Simulation summary

NaCmTiO4 in P4/nmm, no. 129 | DFT (r2SCAN) | electron effective mass in the ab plane 0.62 m_0
CuBiO3 in P21/c, no. 14 | r2SCAN shifted to the HSE06 gap | calculated absorption threshold measured from the band-gap energy 0.39 eV | direct absorption onset at α = 10 μm⁻¹ 2.45 eV | linear absorption coefficient (direct transitions, 589 nm) 0.00 per μm | ideal solar cell efficiency for a 0.5 μm thick absorber with direct absorption only 15.2 %
Li2AgAs in P63/mmc | DFT (r2SCAN) | cell volume per atom 17.0 Å3/atom
RhV2C in P63/mmc, no. 194 | DFT (r2SCAN) | reflectance at a wavelength of 450 nm 60 % | reflectance at a wavelength of 550 nm 69 % | reflectance at a wavelength of 633 nm 68 % | reflectance at a wavelength of 650 nm 69 %
AgYBaTe2S in Cmcm, no. 63 | r2SCAN+rVV10 | second-order elastic constant C44 29.8 GPa | second-order elastic constant C55 26.0 GPa | second-order elastic constant C66 33.1 GPa
SrAg2K2Cl6 in C2/m, no. 12 | r2SCAN+rVV10 | hole eff. mass (b direction) 1.6 m_0 | hole effective mass m_h* at 14° from [100] 2.7 m_0 | m* of holes at 14° from the normal to (001) 17 m_0
Ti3CrLa3O12 in P1, no. 1 | r2SCAN+U | n(La 5d) per atom summed over filled states 1.1 | VBM-referenced center of mass of the occupied La 5d partial DOS -3.46 eV | n(La 4f) per atom summed over filled states 0.2 | VBM-referenced center of mass of the occupied La 4f partial DOS -2.43 eV | n(Cr 3d) per atom summed over filled states 4.0 | VBM-referenced center of mass of the occupied Cr 3d partial DOS -2.09 eV
Ir12Sc2Si7 in P-6, no. 174 | DFT (r2SCAN) | cell volume per atom 14.6 Å3/atom